Simulation summary

Compound & Space group & Functional & Reflectance at a wavelength of 450 nm [%] & Reflectance at a wavelength of 550 nm [%] & Reflectance at a wavelength of 633 nm [%] & Reflectance at a wavelength of 650 nm [%] \\
\hline
YNiBN & P4/nmm & r2SCAN & 32 & 36 & 28 & 27 \\
Pd$_5$Mg$_4$Sc & P4/mmm & r2SCAN & 50 & 61 & 66 & 66 \\
Al$_6$ZnTi & P4/mmm & r2SCAN & 70 & 71 & 69 & 69 \\
Pd$_4$YSi & Cmmm & r2SCAN & 50 & 58 & 64 & 65 \\
Pt$_2$BaGe & Pmmn & r2SCAN & 39 & 53 & 57 & 57 \\
Ta3B4 & Immm & r2SCAN & 49 & 50 & 56 & 57 \\
PtSr$_3$Ba & I4mm & r2SCAN+rVV10 & 44 & 55 & 58 & 59 \\
CrAs & P63/mmc & r2SCAN & 46 & 42 & 40 & 41 \\
Ga$_2$AuPd$_7$ & I4/mmm & r2SCAN & 51 & 55 & 58 & 58 \\
IrRh$_4$V$_5$ & P4/mmm & r2SCAN & 65 & 66 & 65 & 64 \\
InCo$_4$Yb$_7$Ge$_{12}$ & P4/m & r2SCAN & 48 & 46 & 45 & 45 \\
beta-AuSe & - & r2SCAN+rVV10 & 47 & 48 & 47 & 47 \\
Bi$_5$MoZr$_{10}$ & I422 & r2SCAN & 46 & 48 & 51 & 51 \\
BiRhSr & Pnma & r2SCAN+rVV10 & 34 & 32 & 38 & 40 \\
TaNbC2 & R3m & r2SCAN & 51 & 54 & 57 & 58 \\
AuPd$_4$La & F$\bar{4}$3m & r2SCAN & 54 & 55 & 51 & 51 \\